First-principles data

a single Ir adatom at a close-packed step of Ni(100) | RPBE (remark: the same calculation in r2SCAN+rVV10 missed its lab check on metal adatoms; the adatom is metastable, as it's lower once it enters or rearranges the surface) | adatom adsorption energy at the lower step edge, referenced to the isolated atom (negative if bound): -5.653 eV
polar orthorhombic hafnium(IV) oxide [Pca21, No. 29], Sr–Ta complex (Sr_Hf–Ta_Hf), charge 0, spin 1/2, about C1 symmetry, nucleus: Ta with 7 O at 1.85 to 2.27 Å, part of the defect, 3.71 Å from the atom with the most spin | PBEsol on HSE06 geometries (remark: transition-metal guests' couplings missed their lab check; this charge is never the stable one; the electron may be partly the host's own; the isotropic part lacks core polarization) | A_dip(¹⁸¹Ta) (A∥ = A_iso + 2A_dip): 0.08 MHz
unfunctionalized RuAl(110), ordered monolayer of the amine C18H39N (R-NH2 → RNH2*, R = octadecyl), grafting density 5.32 molecules/nm², 2 per simulation cell | r2SCAN+rVV10 on rev-vdW-DF2 geometries (remark: not checked against measurements; r2SCAN+rVV10's magnetism here may be an artefact) | reaction energy per molecule relative to the uncoated surface and gas-phase molecules (negative = favorable): -2.49 eV | bare-surface work function Φ0: 4.81 eV
amorphous Ga-Zn oxide (Ga:Zn = 5:1), O atom (bonded to 2 Ga and 1 Zn; 3.25 Å from the defect) at interstitial H (charge -1; as a hydroxyl; nearest metals Ga at 2.3 Å, Ga at 2.5 Å, Ga at 2.6 Å, Zn at 2.7 Å and Ga at 2.9 Å) | HSE06 on r2SCAN geometries (remark: such values missed their lab check; a learned potential made the glass; metals trap two of the electrons; the sign means little, as η is near 1) | electric quadrupole coupling constant C_Q of the O-17 nucleus: -4.49 MHz
gaseous Dy(thd)3(bipy), from the crystal with space group P-1, 2 formula units per primitive cell | rev-vdW-DF2 | molecular dipole moment: 6.32 D | harmonic wavenumber of the lowest-frequency vibrational mode: 14 cm⁻¹ | mean Dy–O bond distance: 2.304 Å | mean Dy–N bond distance: 2.568 Å
clean (10-10)-oriented AlN surface, surface Al atom (bonded to 3 N, and to Cl of the adsorbate; level with the adsorbate-free surface's top heavy atom; one of 2 alike) beside the adsorbed product of the step Si2Cl6 → SiCl3* + SiCl3* (SiCl3 = trichlorosilyl), adsorption density 1.08 nm⁻² | r2SCAN on r2SCAN+rVV10 geometries (remark: the product may have lower forms) | Q_Bader of Al (ground state): 2.39 e | Bader charge on Al in the core-hole state, including the charge of the hole: 2.64 e | spread of the Al 2p3/2 initial-state shifts across like atoms (highest minus lowest): 0.28 eV
baddeleyite (zirconium(IV) oxide), substitutional Bi on the Zr site, charge 0, spin 1/2, about C1 symmetry, nucleus: Bi with 7 O at 2.13 to 2.43 Å, part of the defect and with the most spin | PBEsol on HSE06 geometries (remark: this charge is never the stable one; the isotropic part lacks core polarization) | isotropic ²⁰⁹Bi hyperfine coupling a: 24529 MHz | anisotropic ²⁰⁹Bi hyperfine constant b (A∥ = a + 2b): 19.4 MHz
the gas-phase insertion ScBr3 + SiHCl → Sc(SiHBrCl)Br2 | PBE0-D3(BJ)//ωB97X-D3(BJ) (remark: the same calculation in ωB97M-V missed its lab check on transition metals' reaction enthalpies; a species has a lower isomer; the bond is only partly broken in the product) | reaction enthalpy ΔHr (298 K): -150.2 kJ/mol
magnesium-doped wurtzite ZnS (4.17% of cation sites), fully relaxed, single Zn46Mg2S48 SQS | r2SCAN+rVV10 | mean Bader charge on Zn atoms: 0.97 e | mean Bader charge on Mg atoms: 1.67 e | mean Bader charge on S atoms: -1.00 e
In atom occupying an Ti site in amorphous Ti42Si8N50, averaged over the different sites | PBEsol on r2SCAN geometries (remark: not checked against measurements; a learned potential made the glass) | substitution energy with bulk In and bulk Ti as reference states: 3.86 eV
A-type lanthanum sesquioxide, N–H complex (N_O–H_i), charge -1, spin 1/2, on the O site with 6 La at a mean 2.73 Å, about C3v symmetry, nucleus: O with 4 La at 2.30 to 2.42 Å and 1 H at 2.64 Å, 2.64 Å from the atom with the most spin, mean of 3 alike | PBEsol on HSE06 geometries (remark: this charge is never the stable one) | ¹⁷O isotropic hyperfine coupling constant: -0.57 MHz | electron–nuclear dipolar coupling constant T for ¹⁷O (A∥ = A_iso + 2T): -3.01 MHz | ¹⁷O nuclear quadrupole coupling e²Qq/h: 0.85 MHz | ∫(ρ↑ − ρ↓) dV over the atom's Voronoi cell: 0.039 electrons
reaction Co(tmeda)Cl2(g) + 2 AlH3(N(CH3)3)(g) → Co(s) + 2 AlCl(g) + CH3N(CH3)CHCHN(CH3)CH3(g) + 2 N(CH3)3(g) + 4 H2(g), tmeda: tetramethylethylenediamine | RPBE//rev-vdW-DF2 (remark: this method missed its lab check, putting depositions too far uphill) | ZPE-uncorrected reaction energy (electronic energies only): 1.65 eV | ΔG_rxn (200 °C, each gas at 1 bar): -2.71 eV | ΔG_rxn (300 °C, each gas at 1 bar): -3.51 eV | ΔG_rxn (400 °C, each gas at 1 bar): -4.31 eV